HfF4 surface with (100) orientation, reaction Hf(hfac)3* + F* + Hhfac(g) → Hf(hfac)4* + HF(g) at a top Hf atom (originally bonded to 6 F), lateral cell area of 1.52 nm²
functional: RPBE//r²SCAN+rVV10
remark: not checked against measurements; a state may be metastable; crowded by its periodic images
reaction energy for uptake of the ligand: -0.42 eV

In-Zn-O in the amorphous phase (In:Zn at. ratio 1:1), In atom (bonded to 5 O and 1 H; to 6 O without the defect; 2.12 Å from the defect) at an O vacancy holding one H (charge +1; as H on metal; the missing O was bonded to 2 In and 1 Zn; nearest metals Zn at 1.9 Å, In at 1.9 Å, In at 2.1 Å, Zn at 3.4 Å and Zn at 3.5 Å)
functional: HSE06 on r²SCAN geometries
remark: such values missed their lab check, which had only other elements; a learned potential made the glass
indium-115 quadrupolar coupling C_Q: 273 MHz

OH-terminated amorphous SiO2 (4.1 OH nm⁻²), reaction O-H* + HfCp2Cl2 → O-Hf(C5H5)2Cl* + HCl (HfCp2Cl2 = dichlorobis(cyclopentadienyl)hafnium) at a full inhibitor layer of bis(dimethylamino)dimethylsilane (bound by SiMe2(NMe2)2 + H* → SiC4H12N* + C2H7N; 2.1 per nm²), less one molecule per cell,, at a gas pressure of 10 Pa, in a 1.45 nm² simulation cell
functional: transition-state theory on optB88-vdW//r²SCAN+rVV10
remark: not checked against measurements; one patch of a glass that a learned potential made; the reference layer relaxed to a lower form; the slab has a lower form; with estimated vibrations
log10 of the net rate per site in s⁻¹ at 150 °C, for this reaction in the absence of competing ones: -3.6
log10 of the net rate per site in s⁻¹ at 250 °C, for this reaction in the absence of competing ones: -3.3
log10 of the net rate per site in s⁻¹ at 350 °C, for this reaction in the absence of competing ones: -3.1

dissociative ionization of gaseous Mn(CO)3 to Mn(CO)2⁺ + CO + 2e⁻ by electron impact
functional: PBE0-D3(BJ)//ωB97X-D3(BJ)
remark: not checked against measurements
thermochemical threshold Eth(0 K): 7.61 eV

gas-phase reaction RuCpEt(CO)2 → RuCp(CO)2 + Et
functional: PBE0-D3(BJ)
remark: not checked against measurements
ΔH_diss(298 K) of the bond: 211.0 kJ mol⁻¹
ΔS of reaction at T = 298 K and p = 1 bar: 197 J/(mol K)

wurtzite-type Al0.75Sc0.25N containing O at 6.25% of anion sites and charge-balancing cation vacancies at 2.08% of cation sites, (0001) film, 0% epitaxial strain, one Al35Sc12N45O3 SQS supercell, single-domain state
functional: r²SCAN
remark: not checked against measurements
stress-form piezoelectric constant (e33): 1.98 C m⁻²
stress-form piezoelectric constant (e31): -0.64 C m⁻²
stress-form piezoelectric constant (e15): -0.25 C m⁻²
piezoelectric stress constant e31,f of a clamped thin film: -1.56 C m⁻²

wurtzite GaN [P63mc], Sb on N's site, net spin 2 μB at charge +2 and 1 μB at charge +1
functional: HSE
remark: the spin is unsure
mass-weighted atomic displacement between the relaxed +2 and +1 charge states: 1.82 amu^½ Å
ΔR_max between charge states +2 and +1: 0.10 angstrom

gaseous Rh(acac)(C4H6), name: (acetylacetonato)(butadiene)rhodium
functional: ωB97X-D3(BJ)
Rh partial atomic charge (Hirshfeld): 0.34 e
sum of Hirshfeld atomic charges over the acetylacetonate ligand: -0.27 e
Hirshfeld charge on the butadiene ligand: -0.07 e

ligand-exchange pathway from WOF4 + AlH3 to WH(O)F3 + AlH2F in the gas phase
functional: r²SCAN-D4//ωB97X-D3(BJ)
remark: not checked against measurements
enthalpy change at 298 K from the separated reactants to the singlet activated complex of step 2 of 2: -88.2 kJ mol⁻¹

bare α-Al2O3(0001), ordered monolayer of the phosphonic acid C12H27O3P (R-PO(OH)2 → RPO3H* + H*, R = dodecyl, H* on a surface anion), 2.56 molecules per nm², 1 per cell
functional: rev-vdW-DF2
remark: this kind of calculation missed its lab check; such changes were mostly too negative; protons moved, so the layer isn't quite the equation's product; includes a rearrangement of the surface
coating-induced vacuum level shift without band bending: -0.34 eV

the gas-phase dissociative electron attachment e⁻ + SnMe3(OMe) → SnMe3 + OCH3⁻
functional: B2GP-PLYP-D3(BJ)//ωB97X-D3(BJ)
remark: not checked against measurements
thermochemical threshold Eth(0 K): 2.03 eV

the reaction CH3C(CH)OH* → CH3C(C)OH* + H* on Rh(211)
functional: rev-vdW-DF2
remark: not checked against measurements
reaction energy at infinite separation of the adsorbed species: -0.30 eV

one Sb atom on free-standing monolayer 1H-NbS2 with one S vacancy in the upper face, at the transition state for passing through
functional: rev-vdW-DF2
energy penalty for distorting the sheet: 5.02 eV

rutile TiO2, (001) film at +0.5% biaxial strain, space group I212121, the ideal rutile cell's axes a ≤ b
functional: r²SCAN+rVV10
remark: not checked against measurements; its symmetry isn't settled; from finite fields, so perhaps 2-3% low
ε∞,aa: 6.30
ion-clamped dielectric constant along b: 6.30
ε∞ along c: 7.64

gas-phase reaction SnCl3(OEt) → SnCl2(OEt) + Cl
functional: a collision-limit estimate on r²SCAN-D4//PBE0-D3(BJ)
remark: not checked against measurements
upper limit of log10 k∞ (k∞ in s⁻¹) at 200 °C: -20.4
upper limit of log10 k∞ (k∞ in s⁻¹) at 300 °C: -13.9
upper limit of log10 k∞ (k∞ in s⁻¹) at 400 °C: -9.3

a-SiCN:H with 39 at.% H (modeled as Si36N22C28H54), reaction Si-N + H2 → Si-H + H-N of one molecule with one Si-N bond, mean of representative bonds, n = 3
functional: r²SCAN on r²SCAN+rVV10 geometries
remark: barely checked against measurements; the glass is a bond-switching model; probably about 0.2 eV too low, to judge by coupled cluster on molecules; at some sites a higher saddle may lie on the way
TS energy (relative to the isolated molecule and bare glass): 2.47 eV
transition-state energy above the molecule's lowest state beside the bond: 2.45 eV

pristine Ru(0001), reaction HfCp(NMe2)3 → C11H22HfN3* + H* (by C-H scission; HfCp(NMe2)3 = (cyclopentadienyl)tris(dimethylamido)hafnium) at a full inhibitor layer of pyridine (bound by pyridine → pyridine*; 2.5 per nm²), lateral cell area: 1.57 nm²
functional: rev-vdW-DF2//r²SCAN+rVV10
remark: not checked against measurements; a product has no bond to the surface, and might desorb
adsorbed-product state energy with respect to the isolated reactants: 0.09 eV

In-Ga-O in the amorphous phase (In:Ga at. ratio 2:1), In atom (bonded to 6 O; 2.57 Å from the defect) at interstitial H (charge -1; as a hydroxyl; nearest metals Ga at 2.4 Å, In at 2.6 Å, In at 2.6 Å, Ga at 2.8 Å and In at 2.9 Å)
functional: LAK on r²SCAN geometries
remark: such values missed their lab check, which had only other elements; a learned potential made the glass; metals trap two of the electrons, and in HSE06 such forms are almost never as stable as charge +1
indium-115 quadrupolar coupling C_Q: -87 MHz

pair of neutral O and Sn atoms in vacuum, for the lowest state found, signed by the polarity of the tin end
functional: scalar-relativistic r²SCAN
permanent dipole moment (PDM) at R = 0.2 Å: -1.66 D
permanent dipole moment (PDM) at R = 0.25 Å: -2.40 D
permanent dipole moment (PDM) at R = 0.3 Å: -2.66 D
permanent dipole moment (PDM) at R = 0.35 Å: -3.11 D
permanent dipole moment (PDM) at R = 0.4 Å: -3.40 D
permanent dipole moment (PDM) at R = 0.45 Å: -2.55 D

Si(100)-(2×1), with one Cl on each dimer atom, etch step Cl2(g) → Cl (on a further Si) + Cl (on a further Si), with the surface's Si-Si parted (the first reaction of Cl2 near the C-Si back bond of (*Si)2CCl2; once the site has reacted with 1 Cl2; C in place of the reacting Si atom), 1.18 nm² cell
functional: r²SCAN+rVV10
remark: this method missed its lab check on barriers; another bond may react more easily; includes the strain of a crowded layer
energy barrier from the adsorbed reactants to the transition state: 0.68 eV
barrier height relative to the separated reactants: 0.47 eV
reverse barrier: 2.14 eV
overall activation energy (maximum energy increase from any state to any subsequent state): 0.68 eV

H-covered Si(001)-(2×1) with rebonded SB step edges, apart from the reacting sites, reaction Br* + H* → HBr(g) (recombinative desorption) at the two atoms of the upper terrace's last dimer (Ge-Br and Ge-H), 4.73 nm² slab cell
functional: transition-state theory on RPBE//r²SCAN+rVV10
remark: r2SCAN+rVV10 missed its lab check on barriers; a lower path may exist; the products lie above the transition state; the saddle may be that of another motion
log10 of the rate constant in s⁻¹ at 400 °C: 1.5
log10 of the rate constant in s⁻¹ at 600 °C: 4.5
log10 of the rate constant in s⁻¹ at 800 °C: 6.3
log10 of the rate constant in s⁻¹ at 1000 °C: 7.6

the aqueous conversion of [La(HO2)2(H2O)5]⁺ (distorted tricapped trigonal prismatic, singlet, ligand bound by 2 O and 2 OH, protonated at coordinated O ×2) to [La(HO2)2(H2O)4]⁺ (dodecahedral, singlet, ligand bound by 2 O and 2 OH, protonated at coordinated O ×2), balanced by liquid water; ligand, in any protonation state: peroxide
functional: PBE0-D3(BJ)/SMD//B3LYP-D4 with no outer waters
remark: not checked against measurements
ΔG°(25 °C): -8.4 kJ mol⁻¹

InGaZnO4 quenched into the amorphous state at 270 K ps⁻¹, O atom (bonded to 3 Ga; 3.15 Å from the defect) at interstitial H (charge +1; as a hydroxyl; nearest metals Zn at 2.3 Å, Zn at 2.4 Å, Ga at 2.5 Å, Ga at 2.8 Å and In at 3.2 Å)
functional: HSE06 on r²SCAN geometries
remark: such values missed their lab check; a learned potential made the glass
C_Q(¹⁷O): 6.34 MHz

amorphous In-Ga-Zn-O (In:Ga:Zn = 1:3:6), O vacancy holding one H (charge 0; with one electron trapped on metals)
functional: HSE06 on r²SCAN geometries
remark: not checked against measurements; a learned potential made the glass; such forms are almost never the stable ones; some sites may ionize in a larger cell
rms width of the whole ESR spectrum from In, Ga and H hyperfine splittings (mean of 14 sites): 57.3 mT
rms width of the whole ESR spectrum from In, Ga and H hyperfine splittings (smallest of 14 sites): 2.7 mT
standard deviation σ of the entire electron paramagnetic resonance spectrum due to indium, gallium and hydrogen hyperfine splittings, largest of 14 sites: 109.0 mT
1σ spread over 14 sites in the rms width of the full EPR spectrum due to In, Ga and H hyperfine splittings: 38.4 mT